crystal & case & functional & remark & energy of removal at the most favourable site found, using surface ligands where any are needed [eV] \\
\hline
initially bare Si0.5Ge0.5(100), with buckled dimers (p(2×2)), after adsorbing 4.9 HCl per nm² & removal of one surface atom as SiCl3(g), simulation cell with a 1.23 nm² cross-section parallel to the surface & HSE06//r2SCAN+rVV10 & not checked against measurements; a rebuilt layer, which a real surface needn't reach; an upper bound; one random arrangement of the alloy & 2.57 \\
silicon (100)-(2×1) with a single hydrogen on each dimer atom, after 3.4 H per nm² are replaced by iodine & removal of one surface atom as SiI4(g), simulation cell with a 1.18 nm² cross-section parallel to the surface & r2SCAN+rVV10 & not checked against measurements; an upper bound & 7.61 \\